Task: estimate the PBE result for RuCoNi2Si8 (#10) ((001)-plane biaxial strain: -3%, cell clamped out of plane).
Answer: density of states within about 0.4 eV of the Fermi level 0.226 states/eV per atom

Task: estimate the r2SCAN result for Pt2SeTe3 (P1).
Answer: density of states within about 0.4 eV of the Fermi level 0.306 states/eV per atom

Q: What does PBEsol give for PbSnGe2 (#156)?
A: The density of states within about 0.4 eV of the Fermi level is 0.154 states/eV per atom.

Task: estimate the PBE result for MnIrSi (#62).
Answer: density of states within about 0.4 eV of the Fermi level 0.471 states/eV per atom, spin polarisation near the Fermi level -15.29 % and largest spin moment on one atom 3.712 μB
In the lab, MnIrSi (Pnma) shows an ordered moment of 3.8 μB (for Mn, non-collinear cycloidal magnetic structure, neutron scattering).

Q: What does r2SCAN give for Ga12PbSn (#123) (under 6 GPa) (remark: doubtful)?
A: The density of states within about 0.4 eV of the Fermi level is 0.449 states/eV per atom.

Q: What does SCAN give for B2 MnPd (under biaxial strain of +0.5% in the (001) plane)?
A: The density of states within about 0.4 eV of the Fermi level is 0.467 states/eV per atom.

Task: estimate the SCAN result for W2MoS9 (P-3m1).
Answer: density of states within about 0.4 eV of the Fermi level 0.611 states/eV per atom

Task: estimate the PBEsol result for Ni2Ga (Cmmm) (remark: doubtful).
Answer: density of states within about 0.4 eV of the Fermi level 0.889 states/eV per atom

Q: What does r²SCAN+D3(BJ) give for Tl8TeS3Se4 (#156) (lattice fixed to that of In8TeS3Se4)?
A: The density of states within about 0.4 eV of the Fermi level is 0.065 states/eV per atom.

Task: estimate the r2SCAN result for PtMnSb (I-4m2) (remark: not the ground state).
Answer: density of states within about 0.4 eV of the Fermi level 0.386 states/eV per atom and largest spin moment on one atom 4.160 μB
In experiments on PtMnSb (half-Heusler, F-43m), the ordered moment is 4.02 μB (for Mn, spin moment only, XMCD sum rules).

Q: What does PBE give for IrNi5Cu2Al8 (Cmmm)?
A: The density of states within about 0.4 eV of the Fermi level is 0.363 states/eV per atom.

Task: estimate the r2SCAN result for VWSe2Te2 (P3m1) (on the lattice of NbWSe2Te2).
Answer: density of states within about 0.4 eV of the Fermi level 0.199 states/eV per atom, spin polarisation near the Fermi level -11.95 % and largest spin moment on one atom 1.058 μB